DFT results

Q: What does RPBE at r²SCAN's lattice give for Al incorporated on the Y sublattice in cubic Y2O3 (space group Ia-3) (charge -1, C1 but nearly C2 symmetry, local vibrational mode: the only one found about its light atoms, mostly of atoms other than the defect's Al) (remark: its lab check passed, but had no case like this; may lie within the host's longitudinal optical band)?
A: The vibrational frequency in the harmonic approximation is 622 1/cm.

Q: What does rev-vdW-DF2 give for the band of the Si-O stretch of OH bonded to Si (the higher in wavenumber of 2 such; 3 modes per cell) at the reacting site before the step O-H* + HfCl4 → O-HfCl3* + HCl on α-quartz SiO2(10-10) with 7.6 vicinal silanols per nm² (1.3 nm² cell) (remark: such values missed their lab check in r2SCAN+rVV10)?
A: The intensity-weighted band centre (harmonic) is 943 1/cm.

Q: What does HSE06 hybrid DFT give for a vacancy of W next to interstitial H in 2H-WS2 (space group P63/mmc) (2H polytype, at the measured lattice, charge -1, Cs symmetry, local vibrational mode: the highest of 3, mainly a stretch of S-H) (remark: the ground state's spin is unsure)?
A: The vibrational frequency in the harmonic approximation is 2605 1/cm.

Q: What does DFT (PBEsol) give for the band of the Si-N stretch of N bonded to two C and Si (mixed with the symmetric N-C stretch of CH3 bonded to N; one mode per cell) at the reacting site after the step HfCp(NMe2)3 → Hf(C5H5)(NMe2)2* + NMe2* on clean (100) face of silicon with p(2×2)-ordered buckled dimers (1.2 nm² cell) (remark: the product may have lower forms)?
A: The vibrational frequency in the harmonic approximation is 642 1/cm.